a study of an altermagnet's splitting in HSE06 (with r2SCAN+U's k-mesh correction) predicts that FeTiO3 [Cc] (remark: from a coarse k-mesh) has a mean altermagnetic splitting in HSE06 of 0.024 eV.
a test of r2SCAN+U+rVV10's magnetic order (no splitting calculated) predicts that orthorhombic vanadium tetrafluoride [Fdd2] has a mean altermagnetic splitting in HSE06 of 0.000 eV.
a study of an altermagnet's splitting in HSE06 (with r2SCAN+U's k-mesh correction) predicts that monoclinic ferrous carbonate [C2/c] has a mean altermagnetic splitting in HSE06 of 0.028 eV.
a test of r2SCAN's magnetic order (no splitting calculated) predicts that orthorhombic Cu3TiO4 [Pnnm] has a mean altermagnetic splitting in HSE06 of 0.000 eV.
a study of an altermagnet's splitting in HSE06 (with r2SCAN+U's k-mesh correction) gives NaFeF4 [P21212] a mean altermagnetic splitting in HSE06 of 0.028 eV.
a study of an altermagnet's splitting in HSE06 (with r2SCAN+U's k-mesh correction) predicts that FeMoF6 [P2/c] (remark: from a coarse k-mesh) has a mean altermagnetic splitting in HSE06 of 0.009 eV.
a study of an altermagnet's splitting in HSE06 (with r2SCAN's k-mesh correction) gives monoclinic AgMnTeI [Cc] (remark: from a coarse k-mesh) a mean altermagnetic splitting in HSE06 of 0.075 eV.
a test of r2SCAN+rVV10's magnetic order (no splitting calculated) gives K2TaCl6 [I4/mmm] a mean altermagnetic splitting in HSE06 of 0.000 eV.
a test of r2SCAN's magnetic order (no splitting calculated) predicts that Cu2OF2 [Fddd] has a mean altermagnetic splitting in HSE06 of 0.000 eV.
a study of an altermagnet's splitting in HSE06 (with r2SCAN's k-mesh correction) gives orthorhombic Cs2AgMnCl5 [Pmn2_1] a mean altermagnetic splitting in HSE06 of 0.053 eV.
a study of an altermagnet's splitting in HSE06 (with r2SCAN+U+rVV10's k-mesh correction) predicts that orthorhombic manganese diiodide [Pbcn] has a mean altermagnetic splitting in HSE06 of 0.051 eV.
a test of r2SCAN+U's magnetic order (no splitting calculated) gives tetragonal CoMnTeO6 [P-42_1m] a mean altermagnetic splitting in HSE06 of 0.000 eV.
a test of r2SCAN+U+rVV10's magnetic order (no splitting calculated) gives TiCl3 [C2/m] a mean altermagnetic splitting in HSE06 of 0.000 eV.
a study of an altermagnet's splitting in HSE06 (with r2SCAN's k-mesh correction) gives orthorhombic MnFeCl4 [P2_12_12] (remark: from a coarse k-mesh) a mean altermagnetic splitting in HSE06 of 0.087 eV.
a study of an altermagnet's splitting in HSE06 (with r2SCAN's k-mesh correction) gives Cu2(PO4)F [Fddd] (remark: from a coarse k-mesh) a mean altermagnetic splitting in HSE06 of 0.068 eV.
a study of an altermagnet's splitting in HSE06 (with r2SCAN+U's k-mesh correction) gives brownmillerite-type Sr2MnAlO5 a mean altermagnetic splitting in HSE06 of 0.013 eV.
a test of r2SCAN+rVV10's magnetic order (no splitting calculated) gives VP2O7 [P21] a mean altermagnetic splitting in HSE06 of 0.000 eV.
a study of an altermagnet's splitting in HSE06 (with r2SCAN's k-mesh correction) predicts that CoFeO(PO4) [C2/c] (remark: from a coarse k-mesh) has a mean altermagnetic splitting in HSE06 of 0.097 eV.
a test of r2SCAN's magnetic order (no splitting calculated) gives hexagonal Dy3CoGaS7 [P6_3] a mean altermagnetic splitting in HSE06 of 0.000 eV.
a study of an altermagnet's splitting in HSE06 (with r2SCAN+U's k-mesh correction) predicts that tetragonal KCoO2 [P4_12_12] has a mean altermagnetic splitting in HSE06 of 0.025 eV.
a test of r2SCAN+rVV10's magnetic order (no splitting calculated) predicts that CuSO4·H2O [C2/c] has a mean altermagnetic splitting in HSE06 of 0.000 eV.
a study of an altermagnet's splitting in HSE06 (with r2SCAN's k-mesh correction) predicts that orthorhombic RbMnI3 [Imma] has a mean altermagnetic splitting in HSE06 of 0.023 eV.
a study of an altermagnet's splitting in HSE06 (with r2SCAN+U's k-mesh correction) predicts that orthorhombic FeCrF7 [Imma] has a mean altermagnetic splitting in HSE06 of 0.028 eV.
a test of r2SCAN+U's magnetic order (no splitting calculated) gives monoclinic ZnFe3O2(PO4)2 [P2_1/m] a mean altermagnetic splitting in HSE06 of 0.000 eV.
a test of r2SCAN+U's magnetic order (no splitting calculated) gives orthorhombic vanadium dioxide [Pmn2_1] a mean altermagnetic splitting in HSE06 of 0.000 eV.
a study of an altermagnet's splitting in HSE06 (with r2SCAN+U's k-mesh correction) predicts that Mn2SiO4 [Pnma] (remark: from a coarse k-mesh) has a mean altermagnetic splitting in HSE06 of 0.019 eV.
a study of an altermagnet's splitting in HSE06 (with r2SCAN's k-mesh correction) predicts that monoclinic CsAgFeF6 [C2/c] (remark: from a coarse k-mesh) has a mean altermagnetic splitting in HSE06 of 0.049 eV.
a test of r2SCAN+U+rVV10's magnetic order (no splitting calculated) predicts that orthorhombic Na2MnBr4 [Cmmm] has a mean altermagnetic splitting in HSE06 of 0.000 eV.
a test of r2SCAN's magnetic order (no splitting calculated) gives monoclinic KCuCr2S4 [C2] a mean altermagnetic splitting in HSE06 of 0.000 eV.
a study of an altermagnet's splitting in HSE06 (with r2SCAN+U's k-mesh correction) predicts that tetragonal iron(III) antimonate [I4_1/a] (remark: from a coarse k-mesh) has a mean altermagnetic splitting in HSE06 of 0.047 eV.
a test of r2SCAN+U+rVV10's magnetic order (no splitting calculated) predicts that orthorhombic FeCrBr4 [P2_12_12] has a mean altermagnetic splitting in HSE06 of 0.000 eV.
a test of r2SCAN+U's magnetic order (no splitting calculated) predicts that monoclinic DyNiO3 has a mean altermagnetic splitting in HSE06 of 0.000 eV.